Simulation summary

Calculations on tetragonal SrPt₂SnSb (space group P4/nmm, no. 129) with r²SCAN yield a states at Fermi level with spin-orbit coupling of 0.41 per eV per atom.
With r²SCAN, we obtain for monoclinic TaNb₃N (space group P2/m, no. 10) a states at Fermi level with spin-orbit coupling of 0.51 per eV per atom and a cohesive energy with spin-orbit coupling of 6.87 eV/atom.
With r²SCAN, we obtain for orthorhombic Cr₄Rh₃Pt (space group Pmma, no. 51) a states at Fermi level with spin-orbit coupling of 0.89 per eV per atom and a cohesive energy with spin-orbit coupling of 4.57 eV/atom.
With r²SCAN, we obtain for monoclinic RhAu₂Zn₈ (space group C2/m, no. 12) a states at Fermi level with spin-orbit coupling of 0.30 per eV per atom.
With r²SCAN, we obtain for Ti3Fe8Sn (space group R3m) a states at Fermi level with spin-orbit coupling of 0.51 per eV per atom.
With r²SCAN, we obtain for monoclinic SrAu₄ (space group C2/m, no. 12) a states at Fermi level with spin-orbit coupling of 0.30 per eV per atom.
With r²SCAN, we obtain for tetragonal Ca₂YSnO (space group P4/mmm, no. 123) a states at Fermi level with spin-orbit coupling of 0.49 per eV per atom.
With r²SCAN, we obtain for rhombohedral Mg₄AgAu₃ (space group R-3m, no. 166) a states at Fermi level with spin-orbit coupling of 0.28 per eV per atom.